Computed values

Formula & Space group & System & Method & E_strain [meV/atom] & Uniaxial stress σ (positive in tension) [GPa] \\
\hline
Cs₂ScI₅ & P4/mmm & uniaxially strained by +0.75% along [001] & DFT (r2SCAN) & 0.229 & 0.219 \\